{"formula": "MgSe4Sn2Zn", "sg": "#111", "xc": "DFT (PBEsol)", "remark": "without LO-TO splitting", "highest Γ-point phonon frequency [cm^-1]": 246}
{"formula": "MoWS2Se2", "sg": "Cm", "xc": "HSE06+D3(BJ)", "E_mix (ref. MoSSe and WSSe, both Cm) [meV/atom]": -2.712}
{"formula": "Al3As6B2Ga", "sg": "#156", "xc": "r2SCAN meta-GGA", "reciprocal of the direction-averaged inverse hole effective mass [m_0]": 0.227}
{"formula": "CaHg2S4Zn", "sg": "#156", "xc": "DFT (PBEsol)", "B0 [GPa]": 56}
{"formula": "CGe2Si2Zr", "sg": "#44", "case": "-3% biaxial strain parallel to (100)", "xc": "DFT (PBEsol)", "mean atomic volume [Å3/atom]": 18.0}
{"formula": "Ba3O9SrTa2", "sg": "#164", "case": "-1.2% biaxial strain parallel to (10-10)", "xc": "HSE06 hybrid DFT", "calculated E_gap [eV]": 5.00}
{"formula": "AgCuIn2Se2Te2", "sg": "#1", "xc": "r2SCAN meta-GGA", "calculated E_gap [eV]": 0.27}
{"formula": "N5Ta4Ti", "sg": "#187", "xc": "HSE06 hybrid DFT", "calculated E_gap [eV]": 0.00}
{"formula": "Mn3PtAs", "sg": "P-4m2", "xc": "LDA+SOC", "net spin moment [μB per atom]": 0.00}
{"formula": "LuCdPO", "sg": "R-3m", "xc": "DFT (PBEsol)", "Debye temperature from elastic constants [K]": 319.3}
{"formula": "Al3CoGeSc3Si", "sg": "#174", "xc": "r2SCAN meta-GGA", "ΔHf [eV per atom]": -0.77}
{"formula": "CdHg2SSeTe", "sg": "#4", "xc": "Stillinger-Weber (force field)", "isotropic shear modulus μ (Hill approximation) [GPa]": 21.55, "E_Hill [GPa]": 56.87, "maximum zone-centre phonon frequency ω_max of the modelled cell [cm^-1]": 341.6, "E_mix (ref. CdHg2S2Se and CdHg2Te2Se, both Cmc21) [meV/atom]": 5.681, "isotropic Poisson ratio (VRH)": 0.319, "polycrystalline longitudinal sound velocity [km s⁻¹]": 3.344}